Calculated properties

Crystal	Space group	System	Method	Remark	Lowest zone-center optical phonon frequency (negative if imaginary) [cm⁻¹]
Hf2ZrTiO8	C222	-	r2SCAN meta-GGA	-	99.01
LiFeZr2O6	Amm2	-	PET-OMat-S (machine-learned potential)	not the ground state	-205.0
HfTiS4	P21/m	-	PBEsol+U+D3(BJ)-ATM	-	57.07
intermetallic AlCu	P$\bar{6}$m2, hexagonal	biaxially strained by +2.4% in the (0001) plane	r2SCAN meta-GGA	-	181.8
tantalum vanadium carbide (Ta$_3$VC$_4$)	Pm$\bar{3}$m, cubic	-	SevenNet-0 (machine-learned potential)	-	79.82
ZnSiBi$_2$	P4/mmm, tetragonal	-	DFT (PBEsol)	-	37.40
fluorite PrO$_2$	-	external pressure of 4 GPa	PET-OMat-S (machine-learned potential)	-	239.0
HfNbO₄	P2₁	-	PET-OMat-S (machine-learned potential)	-	123.2